| Crystal | System | Method | Remark | Result |
|---|---|---|---|---|
| surface reaction RuO(acac)(ads) → Ru(acac)(ads) + O(ads) on Ru(0001) | acac: acetylacetonate | harmonic transition-state theory on r²SCAN+rVV10//rev-vdW-DF2 | the same calculation in rev-vdW-DF2 missed its lab check on barriers | log10 of the forward rate constant in s⁻¹ at 200 °C 7.2; log10 of the forward rate constant in s⁻¹ at 300 °C 8.5; log10 of the forward rate constant in s⁻¹ at 400 °C 9.3; log10 of the reverse rate constant in s⁻¹ at 300 °C, per site at unit coverages 5.6 |
| the reaction HCl* → Cl* + H* on Mo(110) | - | harmonic transition-state theory on optB88-vdW//rev-vdW-DF2 | the same calculation in rev-vdW-DF2 missed its lab check on barriers; probably too high; no saddle, as the path falls straight to the products | log10 of the forward rate constant in s⁻¹ at 200 °C 11.9; log10 of the forward rate constant in s⁻¹ at 300 °C 12.2; log10 of the forward rate constant in s⁻¹ at 400 °C 12.4; log10 of the reverse rate constant in s⁻¹ at 300 °C, per site at unit coverages -7.7; log10 of the reactive sticking probability at 300 °C 0.0 |
| reaction Ti(N(CH3)2)2Cl2* + H* → Ti(N(CH3)2)Cl2* + HN(CH3)2* on Si-terminated C54-TiSi2(111) | - | harmonic transition-state theory on r²SCAN+rVV10//rev-vdW-DF2 | the same calculation in rev-vdW-DF2 missed its lab check on barriers | log10 of the site-normalized forward rate constant in s⁻¹ at unit coverages, 200 °C -0.1; log10 of the site-normalized forward rate constant in s⁻¹ at unit coverages, 300 °C 2.4; log10 of the site-normalized forward rate constant in s⁻¹ at unit coverages, 400 °C 4.1; log10 of the reverse rate constant in s⁻¹ at 300 °C, per site at unit coverages 3.3 |
| the reaction CH3N* → CH3* + N* on Ni-terminated δ-Ni2Si(100) (axes b < a < c) | - | harmonic transition-state theory on r²SCAN+rVV10//rev-vdW-DF2 | the same calculation in rev-vdW-DF2 missed its lab check on barriers | log10 of the forward rate constant in s⁻¹ at 200 °C -1.0; log10 of the forward rate constant in s⁻¹ at 300 °C 1.5; log10 of the forward rate constant in s⁻¹ at 400 °C 3.3; log10 of the reverse rate constant in s⁻¹ at 300 °C, per site at unit coverages 2.5 |
| the reaction CH3CCH* → CH3CC* + H* on Al/Ni-terminated NiAl(110) precovered with 12.8 Al per nm² | 0.94 nm² cell | harmonic transition-state theory on rev-vdW-DF2 | this method missed its lab check on clean surfaces' barriers | log10 of the forward rate constant in s⁻¹ at 200 °C -5.7; log10 of the forward rate constant in s⁻¹ at 300 °C -2.4; log10 of the forward rate constant in s⁻¹ at 400 °C -0.2; log10 of the reverse rate constant in s⁻¹ at 300 °C, per site at unit coverages 3.5; log10 of the reactive sticking probability at 300 °C -3.7 |
| adsorbed TiI4 + adsorbed Al → adsorbed TiI3 + adsorbed AlI on Al-terminated Al3Ti(110) | - | harmonic transition-state theory on RPBE//rev-vdW-DF2 | - | log10 of the site-normalized forward rate constant in s⁻¹ at unit coverages, 200 °C 9.7; log10 of the site-normalized forward rate constant in s⁻¹ at unit coverages, 300 °C 10.3; log10 of the site-normalized forward rate constant in s⁻¹ at unit coverages, 400 °C 10.7; log10 of the reverse rate constant in s⁻¹ at 300 °C, per site at unit coverages 6.1 |
| reaction AlH3(N(CH3)3)* → AlH2(N(CH3)3)* + H* on Al-terminated θ-CuAl2(001) precovered with 15.7 Al per nm² | 1.46 nm² cell | harmonic transition-state theory on r²SCAN+rVV10//rev-vdW-DF2 | the same calculation in rev-vdW-DF2 missed its lab check on clean surfaces' barriers; may be too fast, as any rise to the separated fragments isn't counted | log10 of the forward rate constant in s⁻¹ at 200 °C 11.8; log10 of the forward rate constant in s⁻¹ at 300 °C 12.0; log10 of the forward rate constant in s⁻¹ at 400 °C 12.1; log10 of the reactive sticking probability at 300 °C 0.0 |
| SiIOC(CH3)(CHC(CH3)(O))* → SiOC(CH3)(CHC(CH3)(O))* + I* on the Ru/Si-terminated (110) surface of CsCl-type RuSi | - | harmonic transition-state theory on optB88-vdW//rev-vdW-DF2 | the same calculation in rev-vdW-DF2 missed its lab check on barriers | log10 of the forward rate constant in s⁻¹ at 200 °C 9.3; log10 of the forward rate constant in s⁻¹ at 300 °C 9.7; log10 of the forward rate constant in s⁻¹ at 400 °C 10.0; log10 of the reverse rate constant in s⁻¹ at 300 °C, per site at unit coverages 9.1 |